Simulation summary

- clean TiN(100), reaction Ru(EtCp)(NC4H4) → Ru(EtCp)* + NC4H4* (Ru(EtCp)(NC4H4) = (ethylcyclopentadienyl)(pyrrolyl)ruthenium), 1.16 nm² supercell: optB88-vdW//r²SCAN+rVV10 (remark: r2SCAN+rVV10 missed its lab check on barriers; a higher saddle may lie on the way; an approximate top, which may be no true saddle) transition-state energy (relative to the separated reactants) -0.59 eV
- aminated m-HfO2(001) slab carrying bridge-bonded NH2 (3.8 nm⁻²) and bridge-bonded OH (3.8 nm⁻²), reaction N-H* + Ru(tmm)(CO)3 → N-Ru(CO)3(tmm·H)* (Ru(tmm)(CO)3 = tricarbonyl(trimethylenemethane)ruthenium), 1.06 nm² supercell: rev-vdW-DF2//r²SCAN+rVV10 (remark: r2SCAN+rVV10 missed its lab check on barriers; the slab has a lower form) transition-state energy (relative to the separated reactants) 1.12 eV
- clean Ru(0001) surface, reaction C7H5O* + H2 → benzaldehyde + H* at a full inhibitor layer of benzaldehyde (bound by benzaldehyde → C7H5O* + ½ H2; 2.5 per nm²), 1.57 nm² supercell: r²SCAN+rVV10 (remark: this method missed its lab check on layers' densities and losses) transition-state energy (relative to the separated reactants) -0.08 eV, largest barrier from a minimum on the path itself 0.20 eV, reaction energy (from the separated reactants to the adsorbed products) -0.79 eV, reaction energy (from the separated reactants to the separated products) 2.53 eV, desorption energy of the gaseous product 3.32 eV
- clean c-TaN(100), distorted, reaction [C6H6N]* + Ta(NMe2)5 → NMe2* + [C6H6N]Ta(NMe2)4* (Ta(NMe2)5 = pentakis(dimethylamido)tantalum) at a full inhibitor layer of aniline (bound by aniline → C6H6N* + ½ H2; 3.9 per nm²), less one molecule per cell,, 1.54 nm² supercell: r²SCAN+rVV10 (remark: not checked against measurements; from a constrained structure, not a true saddle; its electronic state is in doubt; the ideal slab's distortion is peculiar to this cell) transition-state energy (relative to the separated reactants) 4.94 eV, activation barrier (from the adsorbed state) 6.04 eV